First-principles data

## C10H8BrN3O2 in P-1
r2SCAN+rVV10 results
energy separation ΔE to the next valence band: 0.00 eV

## tetragonal Ba1 P2 Si2 in P4₂mc, #105
r2SCAN results
energy separation ΔE to the next valence band: 0.68 eV